| Crystal | Space group | Case | Theory | Remark | Result |
|---|---|---|---|---|---|
| trigonal I$_{2}$SSr$_{2}$ | P-3m1 | - | vdW-DF2 | - | volume 39.8 Å³/atom |
| 1T-HfSe$_{2}$ | P-3m1 | - | DFT-LDA | without LO-TO splitting | top optical phonon 221 cm-1 |
| TaZnGaGe | I-4m2 | - | SCAN | doubtful: it includes the strain energy of another functional's geometry | energy of formation -0.09 eV/atom |
| trigonal ordered MgSe$_{0.5}$Te$_{0.5}$ | P3m1 | - | HSE06 hybrid DFT | - | calculated band gap 2.63 eV |
| CuIn2 | I4/mcm | on the lattice of AuIn2 | HSE06 hybrid DFT | - | density of states within about 0.2 eV of the Fermi level 0.358 states/eV per atom |
| monoclinic HfSe$_{4}$Sn | C2/m | on the lattice of HfSnS4 | DFT (PBEsol) | - | density of states within about 0.2 eV of the Fermi level 0.222 states/eV per atom |
| monoclinic Hg$_{4}$Mg$_{2}$Se$_{5}$Te | Cm | - | HSE06 hybrid DFT | - | mean distance from Te to its 4 nearest neighbours 2.783 Å; mean distance from Se to its 4 nearest neighbours 2.653 Å |
| rhombohedral As$_{4}$B$_{3}$In$_{4}$Sb$_{3}$ | R3m | - | MS1 | doubtful: it includes the strain energy of another functional's geometry | energy of formation 0.28 eV/atom |
| MgCrCl6 | R-3 | - | HSE06 hybrid DFT | doubtful | calculated band gap 0.46 eV |
| rhombohedral As$_{7}$NSn$_{4}$ | R3 | - | r2SCAN meta-GGA | - | density 6.214 g/cm³; mean distance to the nearest neighbour 2.335 Å; lattice constant a 9.084 Å; lattice constant c 11.37 Å; mean distance from the Sn site to its first shell of neighbours 2.621 Å |
| cubic CdInRh$_{2}$ | Fm-3m | - | DFT (PBEsol) | - | density of states within about 0.4 eV of the Fermi level 0.398 states/eV per atom; highest zone-centre vibration of the computed cell 194.2 cm⁻¹ |
| orthorhombic AlAs$_{4}$Ga$_{2}$In | Amm2 | - | HSE06 hybrid DFT | - | volume 24.3 Å³/atom |
| tetragonal CdLi$_{2}$Se$_{4}$Si | I-4 | -0.8% uniaxial strain along [100] | r2SCAN meta-GGA | - | energy relative to the unstrained cell 0.144 meV/atom; uniaxial stress, positive in tension -0.236 GPa |
| rhombohedral Sb | R-3m | - | vdW-DF3-opt2 | doubtful: the k-mesh, or the interpolation on it, may be too coarse | density of states within about 0.2 eV of the Fermi level 0.061 states/eV per atom |
| rhombohedral C$_{2}$Ti$_{3}$ | R-3c | - | DFT (PBEsol) | - | density of states within about 0.2 eV of the Fermi level 0.636 states/eV per atom |
| Ag2CdSiO4 | I-42m | on the lattice of Ag2ZnSiO4 | r2SCAN meta-GGA | without LO-TO splitting | top optical phonon 980 cm-1 |